Compound  Symmetry  Case  Functional  Remark  Classical electron trapping barrier from configuration-coordinate potential energy curves, defect charge -1 before capture [eV]
monoclinic hafnium oxide  #14  beryllium-for-hafnium substitution (BeHf), spin magnetic moments of 1 and 0 μB in charge states -1 and -2, respectively  r²SCAN  it has rearranged away from the named sites; one charge is never the lowest (negative U); such barriers missed their lab check, and real ones can be far lower  1.36